Task: estimate the GGA-PBEsol result for Mo6PtAl [Pm-3].
Answer: density 10.96 g/cm³, average nearest-neighbor distance ⟨d_NN⟩ 2.515 Å, a 4.944 Å and ⟨d⟩ from the Al site to its 12 NNs 2.755 Å